Computed values

Compound & Symmetry & System & Theory & Result \\
\hline
Y$_{3}$InN$_{2}$ & P6$_{3}$/mmc, No. 194 & - & r2SCAN+rVV10 & theoretical density 6.04 g/cm^3; E$_{hull}$ (compound itself excluded from the hull) 52 meV/atom; cohesive energy per atom 5.73 eV atom⁻¹; total DOS at the Fermi energy 0.32 per eV per atom \\
Hf$_{5}$Ti$_{3}$N & P6$_{3}$/mcm, No. 193 & no spin & r2SCAN meta-GGA & theoretical density 10.52 g/cm^3; cohesive energy per atom 5.83 eV atom⁻¹; total DOS at the Fermi energy 1.195 per eV per atom \\
SrCa$_{3}$O$_{4}$ & Pm-3m, No. 221 & - & r2SCAN+rVV10 & theoretical density 3.87 g/cm^3; E$_{hull}$ (compound itself excluded from the hull) 45 meV/atom; cohesive energy per atom 5.67 eV atom⁻¹ \\
Cu2ZnGeTeS3 & Cm & - & r2SCAN meta-GGA & theoretical density 4.96 g/cm^3; E$_{hull}$ (compound itself excluded from the hull) 52 meV/atom; cohesive energy per atom 3.47 eV atom⁻¹ \\
NaCl-type lanthanum monoxide & - & - & r2SCAN meta-GGA & theoretical density 7.54 g/cm^3; E$_{hull}$ (compound itself excluded from the hull) 13 meV/atom; cohesive energy per atom 6.44 eV atom⁻¹; total DOS at the Fermi energy 0.52 per eV per atom \\
Cu$_{2}$HgGeTe$_{2}$S$_{2}$ & C2, No. 5 & - & r2SCAN+rVV10 & theoretical density 6.32 g/cm^3; E$_{hull}$ (compound itself excluded from the hull) 55 meV/atom; cohesive energy per atom 3.26 eV atom⁻¹ \\
HfTa$_{3}$C$_{4}$ & P2/c, No. 13 & - & r2SCAN meta-GGA & theoretical density 14.01 g/cm^3; E$_{hull}$ (compound itself excluded from the hull) 0 meV/atom; cohesive energy per atom 8.40 eV atom⁻¹; total DOS at the Fermi energy 0.31 per eV per atom \\
Bi$_{3}$SbTe$_{6}$ & R-3m, No. 166 & - & r2SCAN+rVV10 & theoretical density 7.29 g/cm^3; E$_{hull}$ (compound itself excluded from the hull) 1 meV/atom; cohesive energy per atom 2.78 eV atom⁻¹ \\